According to r2SCAN+D3(BJ)+SOC, a two-dimensional crystal of TeSe2 (space group C2) (3-layer slab) has a valence band maximum below the vacuum level of 5.18 eV.

According to r²SCAN, the (11-20) surface of MgZn2N2 (space group P-3m1) (9.9 Å film) has a valence band maximum below the vacuum level of 4.52 eV.

According to HSE, a (010)-oriented In2MnZr2Se6 surface (space group C2/m) (11.3-Å-thick slab) has a valence band maximum below the vacuum level of 5.41 eV.

At the HSE level, the (010) surface of Hg3STe2 (space group Cmc21) (3.8 Å film) shows a valence band maximum below the vacuum level of 5.60 eV.

According to LAK, the (110) surface of LiAlSe2 (space group I-42d) (8.3 Å film) has a valence band maximum below the vacuum level of 6.42 eV.

At the LDA level, a (100)-oriented Zn3SSeTe surface (space group Imm2) (8.1-Å-thick slab) shows a valence band maximum below the vacuum level of 5.55 eV.

According to r2SCAN+D4, a (100)-oriented Cs2CaCl2I2 surface (space group I4/mmm) (10.8-Å-thick slab) has a valence band maximum below the vacuum level of 5.64 eV.

At the LAK level, a (010)-oriented MgPb2Sn2Se5 surface (space group Imm2) (12.0-Å-thick slab) shows a valence band maximum below the vacuum level of 4.32 eV.

At the LDA level, a (001)-oriented LiBiF4 surface (space group I4_1/a) (8.4-Å-thick slab) shows a valence band maximum below the vacuum level of 7.73 eV.

According to GGA-PBEsol, a (010)-oriented GaAlAsSb surface (space group Pmm2) (14.6-Å-thick slab) has a valence band maximum below the vacuum level of 4.70 eV.

According to vdW-DF3-opt2, a (010)-oriented ordered HgSe0.2Te0.8 surface (space group Cm) (9.1-Å-thick slab) (remark: doubtful: the cells may differ in a second way, such as a distortion that only some of them made, so their differences needn't come from the stated change) has a valence band maximum below the vacuum level of 5.15 eV.

According to GGA-PBEsol, a (11-20)-oriented AgAlSe2 surface (space group R-3m) (3.7-Å-thick slab) has a valence band maximum below the vacuum level of 5.94 eV.

At the LDA level, neutral antisite palladium on the selenium sublattice (Pd_Se) (3-fold site) in a sheet of Pd2Se3 (20-atom simulation cell) (remark: doubtful) shows a valence band maximum below the vacuum level of 4.99 eV.

At the HSEsol level, a (010)-oriented In2TiF6 surface (space group C2/m) (3.8-Å-thick slab) shows a valence band maximum below the vacuum level of 7.29 eV.

At the GGA-PBEsol level, the (010) surface of LiMgInO3 (space group Imm2) (6.4 Å film) shows a valence band maximum below the vacuum level of 5.45 eV.

According to r²SCAN, a (110)-oriented La2AuP2O surface (space group C2/m) (4.0-Å-thick slab) has a valence band maximum below the vacuum level of 4.20 eV.